Computed values

When an interstitial N atom in monoclinic zirconium oxide (charge 0, spin 1/2, about C1 symmetry, nucleus: Zr with 7 O at 2.05 to 2.35 Å and 1 N at 2.74 Å, 2.74 Å from the atom with the most spin) is calculated with DD-PBE0 on HSE06 geometries (remark: this charge is never the stable one), the quadrupole coupling eQVzz/h of ⁹¹Zr is -40.9 MHz and the net spin on the atom (in its Voronoi cell) is 0.004 electrons.